First-principles data

Bi on As's site in As2Se3 (C2/m) (on the 4i site with 3 Se neighbours at a mean 2.47 Å) was studied in DFT-HSE06, where its closest bismuth–selenium distance, charge state 0 equals 2.68 Å and its off-center distance of the Bi dopant, charge state 0 equals 0.31 Å.